Computed values

1. zirconium disulfide, ultrathin sheet, lattice parameters set to ZrSe₂ values: PBEsol ionization potential 6.6 eV
2. indium monosulfide, ultrathin sheet, biaxially strained in plane by +0.8%: PBE+D3 ionization potential 6.2 eV
3. platinum dioxide, ultrathin sheet, biaxially strained in plane by -1.6%: HSE06@PBE ionization potential 8.1 eV
4. copper(II) fluoride, ultrathin sheet: HSEsol ionization potential 9.9 eV
5. CoCl2, sheet: HSEsol ionization potential 8.1 eV
6. lead selenide, ultrathin sheet, biaxially strained in plane by +1.2%: optB88-vdW ionization potential 4.8 eV
7. Bi₂InSbTe₆, ultrathin sheet: PBEsol (remark: doubtful) ionization potential 5.1 eV
8. ordered Ga₀.₅Al₀.₅Te, ultrathin sheet, biaxially strained in plane by -0.8%: PBE+D3(BJ) (remark: doubtful) ionization potential 5.3 eV
9. gallium selenide, ultrathin sheet: r²SCAN+D3(BJ) ionization potential 6.1 eV
10. GeBi₂STe₃, ultrathin sheet: r2SCAN (remark: doubtful) ionization potential 5.4 eV
11. CrOI, sheet: PBE (remark: not the ground state) ionization potential 4.8 eV
12. lead bromide, ultrathin sheet, biaxially strained in plane by +1.2%: HSE06@PBE ionization potential 7.5 eV
13. Hf2Zr2Se4Te3S, sheet, +1% uniaxial strain along a shortest lattice vector: HSE06 (remark: doubtful: the step to a band edge, which was taken from another method's bands, may not hold here) ionization potential 5.2 eV
14. AlP, sheet: rSCAN ionization potential 5.6 eV
15. ordered Sb₂S₁.₅Te₁.₅, ultrathin sheet, biaxially strained in plane by +0.5%: LAK (remark: doubtful) ionization potential 6.1 eV
16. BiGe₂SbS₅, ultrathin sheet, lattice parameters set to InGe₂SbS₅ values: HSE06@PBE (remark: doubtful) ionization potential 5.6 eV